First-principles data

- (11-20)-oriented Be2K2AsP surface (P-6m2, No. 187), 7.6 Å film: PBE+D3(BJ) (remark: doubtful: it includes the strain energy of another functional's geometry) surface energy γ 0.8 J m-2
- (110)-oriented Pb3SeTe2 surface (I4/mmm, No. 139), 6.3 Å film: AM05 (remark: doubtful: it includes the strain energy of another functional's geometry) surface energy γ 0.1 J m-2
- (11-20)-oriented Al2PSb surface (R3m, No. 160), 8.3 Å film: PBE surface energy γ 0.5 J m-2
- (010)-oriented Al3AsSb2 surface (Imm2, No. 44), 12.7 Å film: PBEsol (remark: doubtful: it includes the strain energy of another functional's geometry) surface energy γ 0.6 J m-2
- Cs2SnI6 (Fm-3m), (111) surface, 7.0 Å film: r²SCAN (remark: doubtful: it includes the strain energy of another functional's geometry) surface energy γ 0.1 J m-2
- (101)-oriented CoMo2 surface (I4/mcm, No. 140), 7.4 Å film: PBEsol surface energy γ 3.3 J m-2
- (111)-oriented fcc Pt surface, 20.5 Å film: PBE (remark: doubtful: it includes the strain energy of another functional's geometry) surface energy γ 1.5 J m-2 [measured: Pt (Fm-3m): mean surface energy = 2.28 J/m² (at the melting point)]
- FeCu4Al5 (C2/m), (010) surface, 6.0 Å film: PBEsol surface energy γ 1.6 J m-2